Calculated properties

Compound	Symmetry	Functional	H intercalation capacity [mAh/g]	Maximum strain on full H insertion [%]
O$_{6}$UV$_{2}$	P-31m, #162	r2SCAN+U	61	5.5